Calculated properties

Formula, Symmetry, System, Functional, Remark, Result
one additional H atom incorporated in an amorphous Ti35Al15N50 matrix, -, "mean of per-cell values, equilibrium occupation probability of 0.5 for the minimum-energy site, ideal gaseous H2", RPBE on rescaled r2SCAN geometries, not checked against measurements; a learned potential made the glass, "log10 gas pressure (bar, 25 °C) -5.3; log10 gas pressure (bar, 100 °C) -2.9; log10 gas pressure (bar, 400 °C) 1.6"
aqueous oxidation of the Si-As bond of Si(OH)3-AsH2 (a cluster model of arsenic-doped silicon) by H2O2, -, multistep oxidation in 1 M etchant with 3 extra explicit solvent waters, r2SCAN-D4/SMD//B3LYP-D4, this method missed its lab check; the change with temperature is unreliable, log10 of the reaction rate per bond in 1/s from the Eyring equation at 80 °C with 1 M etchant 2.7
gas-phase reaction Zr(OMe)4(PMe3) → Zr(OMe)4 + PMe3, -, -, a collision-limit estimate on ωB97M-V//PBE0-D3(BJ), not checked against measurements; at the collision or kT/h limit, log10 of the upper limit to the high-pressure-limit rate constant (s⁻¹) at 300 °C 13.1
Br-loss channel forming SbF2⁻ in DEA to gaseous SbF2Br, -, -, B2GP-PLYP-D3(BJ)//ωB97X-D3(BJ), not checked against measurements, thermochemical onset at 0 K 1.67 eV
a-SiO2 with an OH site density of 4.1 sites/nm², -, "reaction [C4H9O3P]H* + Mo(NtBu)2(NMe2)2 → [C4H9O3P]Mo(NtBu)2(NMe2)* + HNMe2 (Mo(NtBu)2(NMe2)2 = bis(tert-butylimido)bis(dimethylamido)molybdenum) at a full inhibitor layer of butylphosphonic acid (bound by BuPO3H2 + OH* → PC4H10O3* + H2O; 3.4 per nm²), less one molecule per cell,, 1.45 nm² periodic slab, gas held at 10 Pa", transition-state theory on optB88-vdW//r2SCAN+rVV10, "not checked against measurements; a chelated product may be lower; a lower path may exist; from a constrained structure, not a true saddle; one patch of a glass that a learned potential made; the slab has a lower form; the top may be a constrained point on the way into the layer; with estimated vibrations", "log10 of the net turnover frequency in s⁻¹ at 150 °C, neglecting competing reactions 2.3; log10 of the net turnover frequency in s⁻¹ at 250 °C, neglecting competing reactions 1.9; log10 of the net turnover frequency in s⁻¹ at 350 °C, neglecting competing reactions 0.3"
an isolated pair of neutral Rh and Pt atoms, -, "lowest electronic state found, spin-unrestricted", scalar-relativistic PBE0, unlike r2SCAN's, net number of unpaired electrons at 0.6 Å 1
amorphous InGaZnO_x (In/Ga/Zn molar ratio 5/1/6), -, "O atom (bonded to 1 In and 3 Zn at 1.92 to 2.14 Å), sample 2, generated by quenching, no defect introduced", r2SCAN with semicore states, such values missed their lab check; a learned potential made the glass, C_Q(¹⁷O) -3.22 MHz
monoclinic HfO2, P21/c, "interstitial H next to interstitial O, charge 0, spin 1/2, about C1 symmetry, nucleus: O with 3 Hf at 2.03 to 2.11 Å, 2.35 Å from the atom with the most spin", DD-PBE0 on HSE06 geometries, this charge is never the stable one, isotropic hyperfine parameter a for ¹⁷O -25.0 MHz; A_dip(¹⁷O) (A∥ = A_iso + 2A_dip) -13.2 MHz; e²qQ/h for ¹⁷O 1.03 MHz; site spin magnetisation (Voronoi-cell integration) 0.075 electrons